{"formula": "Ag2CoAl", "sg": "No. 156", "case": "at 2.5 GPa", "xc": "rev-vdW-DF2", "net spin moment [μB/atom]": 0.25}